Simulation summary

Calculations on Zr<sub>5</sub>Zn<sub>4</sub> [No. 193] with r²SCAN yield a mean atomic volume of 19.1 A^3/atom. Calculations on Cu<sub>2</sub>ZnSiSe<sub>2</sub>S<sub>2</sub> [No. 7] with r²SCAN yield an elastic shear modulus of 35 GPa and a tensile modulus of 91 GPa. With r²SCAN, we obtain for Ba<sub>6</sub>RhPt<sub>2</sub> [No. 58] a mean atomic volume of 43.3 A^3/atom. Calculations on Ba<sub>4</sub>Pt<sub>3</sub>O<sub>9</sub> [No. 1] (start: r²SCAN) with G₀W₀@r2SCAN yield a minimum over k of E<sub>c</sub>(k) − E<sub>v</sub>(k) in r2SCAN-based G0W0 of 3.91 eV and an energy of the minimum direct gap above E<sub>g</sub> in r²SCAN-based G₀W₀ of 0.10 eV.